{"formula": "isolated V adatom on Hf(0001)", "xc": "PBEsol", "distance to the nearest Hf atom (at the easiest hop's saddle) [Å]": 2.62, "height above the clean surface's outermost atom (at the easiest hop's saddle) [Å]": 1.96, "magnitude of its Hirshfeld spin moment (at the easiest hop's saddle) [μB]": 2.77}